magnesium and zirconium co-doped GaN, hexagonal BN-like polymorph with planarity enforced, 16.7% and 16.7% of cation sites respectively, clamped to the wurtzite phase's (0001) plane at 0% biaxial strain, one quasi-random Ga32Mg8Zr8N48 cell; PBEsol (remark: not checked against measurements); unit-cell parameter a 3.290 angstrom; lattice parameter c 4.896 angstrom
perovskite modification of LaLuO<sub>3</sub>, (110) film at -2% biaxial strain, space group Pnma, pseudocubic axes a ≤ b; PBEsol (remark: not checked against measurements); cell parameter a 4.151 angstrom; lattice parameter b 4.151 angstrom; c 4.055 angstrom; formula-unit volume 69.78 Å3; mean interoctahedral B–X–B bond angle 142.2 °; maximum deviation of the cell angles from 90° 2.6 °
zb-ZnO:Li,Y with Li on 16.7% and Y on 16.7% of cation sites, stress-free, one quasi-random Zn32Li8Y8O48 cell; LDA (remark: not checked against measurements); unit-cell parameter a 4.546 angstrom
polar orthorhombic (Pca21) Hf<sub>0.75</sub>Zr<sub>0.25</sub>O<sub>2</sub> with Mg on 3.12% of the cation sites and compensating vacancies on 1.56% of the O sites, stress-free, one quasi-random Hf23Zr8MgO63 cell; HSE06 (remark: not checked against measurements); unit-cell parameter a 5.243 angstrom; lattice constant b 5.038 angstrom; lattice parameter c 5.077 angstrom
rock-salt SrO with 1 Mg for Sr in 16 formula units, stress-free, space group R3m, pseudocubic axes a ≤ b ≤ c; PBEsol (remark: not checked against measurements); cell parameter a 5.094 angstrom; lattice parameter b 5.094 angstrom; c 5.094 angstrom; formula-unit volume 33.05 Å3; maximum deviation of the cell angles from 90° 0.1 °
layered hexagonal (held flat) GaN with Zn on 4.17% of the cation sites and Ge on 4.17% of the cation sites, stress-free, one quasi-random Ga44Zn2Ge2N48 cell; r2SCAN+rVV10 (remark: not checked against measurements); unit-cell parameter a 3.301 angstrom; lattice parameter c 4.709 angstrom
polar orthorhombic (Pca21) HfO2 with Mg on 3.12% of the cation sites and Mo on 3.12% of the cation sites, stress-free, one quasi-random Hf30MgMoO64 cell; r2SCAN+rVV10 (remark: not checked against measurements); unit-cell parameter a 5.227 angstrom; lattice constant b 5.009 angstrom; lattice parameter c 5.039 angstrom
(Nd, Al) co-substituted perovskite SrTiO<sub>3</sub> (6 Nd on Sr sites and 6 Al on Ti sites per 8 formula units), one quasi-random cell, stress-free, space group Amm2, pseudocubic axes a ≤ b ≤ c; PBEsol (remark: not checked against measurements); cell parameter a 3.770 angstrom; lattice parameter b 3.791 angstrom; c 3.791 angstrom; formula-unit volume 54.18 Å3; mean interoctahedral B–X–B bond angle 163.8 °; maximum deviation of the cell angles from 90° 0.5 °
zinc blende ZnO with Mn on 33.3% of the cation sites, stress-free, one quasi-random Zn32Mn16O48 cell; r2SCAN+rVV10 (remark: not checked against measurements; an electronic state is unsure); unit-cell parameter a 4.600 angstrom
rock-salt CaO with 8 Sr for Ca in 16 formula units, one quasi-random cell, stress-free, space group P1, pseudocubic axes a ≤ b ≤ c; LDA (remark: not checked against measurements); cell parameter a 4.897 angstrom; lattice parameter b 4.898 angstrom; c 4.898 angstrom; formula-unit volume 29.38 Å3; maximum deviation of the cell angles from 90° 0.1 °
zb-GaN:Ca,Sn with Ca on 8.33% and Sn on 8.33% of cation sites, stress-free, one quasi-random Ga40Ca4Sn4N48 cell; r²SCAN (remark: not checked against measurements); unit-cell parameter a 4.596 angstrom
perovskite SrZrO3 with 1 Sc for Zr and 1 F for O in 8 formula units, lowest arrangement found, stress-free, space group P1, pseudocubic axes a ≤ b ≤ c; LDA (remark: not checked against measurements); cell parameter a 4.049 angstrom; lattice parameter b 4.052 angstrom; c 4.053 angstrom; formula-unit volume 66.49 Å3; mean interoctahedral B–X–B bond angle 154.1 °; maximum deviation of the cell angles from 90° 0.6 °
anatase TiO<sub>2</sub> supercell of 16 formula units with 1 Sb substituting for Ti and 1 N for O, lowest arrangement found, stress-free, space group Pm, the ideal anatase cell's axes a ≤ b; PBEsol (remark: not checked against measurements); cell parameter a 3.778 angstrom; lattice parameter b 3.786 angstrom; c 9.629 angstrom; formula-unit volume 34.43 Å3; maximum deviation of the cell angles from 90° 0.1 °
zinc blende AlN with B on 8.33% of the cation sites and La on 8.33% of the cation sites, stress-free, one quasi-random Al40B4La4N48 cell; r2SCAN+rVV10 (remark: not checked against measurements); unit-cell parameter a 4.421 angstrom
Ca and Zr co-doped wurtzite GaN (16.7% and 16.7% of cation sites, respectively), (0001) film at +2% biaxial strain, one quasi-random Ga32Ca8Zr8N48 cell; r2SCAN+rVV10 (remark: not checked against measurements); unit-cell parameter a 3.423 angstrom; lattice parameter c 5.179 angstrom
Hf/C co-substituted B1-Al<sub>0.67</sub>Sc<sub>0.33</sub>N (Hf on 8.33% of cation sites, C on 8.33% of anion sites), stress-free, one quasi-random Al28Sc16Hf4C4N44 cell; r2SCAN+rVV10 (remark: not checked against measurements); unit-cell parameter a 4.281 angstrom
zincblende ZnS with 16.7% Cd cation substitution, stress-free, one quasi-random Zn40Cd8S48 cell; r2SCAN+rVV10 (remark: not checked against measurements); unit-cell parameter a 5.447 angstrom
rock-salt MgO co-substituted with 1 B at Mg sites and 1 N at O sites in 16 formula units, lowest arrangement found, stress-free, space group Cm, pseudocubic axes a ≤ b ≤ c; PBEsol (remark: not checked against measurements); cell parameter a 4.213 angstrom; lattice parameter b 4.230 angstrom; c 4.230 angstrom; formula-unit volume 18.84 Å3; maximum deviation of the cell angles from 90° 0.6 °
boron and yttrium co-doped AlN, hexagonal BN-like polymorph with planarity enforced, 4.17% and 4.17% of cation sites respectively, stress-free, one quasi-random Al44B2Y2N48 cell; PBEsol (remark: not checked against measurements); unit-cell parameter a 3.293 angstrom; lattice parameter c 4.245 angstrom
zb-GaN:Be,Si with Be on 25% and Si on 25% of cation sites, stress-free, one quasi-random Ga24Be12Si12N48 cell; LDA (remark: not checked against measurements); unit-cell parameter a 4.251 angstrom
w-ZnO with 2.08% Ge and 2.08% compensating vacancies on the cation sublattice, stress-free, one quasi-random Zn46GeO48 cell; r²SCAN (remark: not checked against measurements); unit-cell parameter a 3.238 angstrom; lattice parameter c 5.208 angstrom
AlN, layered hexagonal, buckling suppressed by constraint, Y dopant on 33.3% of cation sites, clamped to the wurtzite phase's (0001) plane at 0% biaxial strain, one quasi-random Al32Y16N48 cell; LDA (remark: not checked against measurements); unit-cell parameter a 3.325 angstrom; lattice parameter c 4.780 angstrom
La-doped rocksalt ZnO with La on 8.33% of cation sites and charge-compensating cation vacancies on 4.17%, stress-free, one quasi-random Zn42La4O48 cell; r²SCAN (remark: not checked against measurements); unit-cell parameter a 4.377 angstrom
Sc-doped layered hexagonal ZnO with charge-compensating cation vacancies (Sc on 8.33%, vacancies on 4.17% of cation sites), layers held flat, stress-free, one quasi-random Zn42Sc4O48 cell; r²SCAN; unit-cell parameter a 3.432 angstrom; lattice parameter c 4.486 angstrom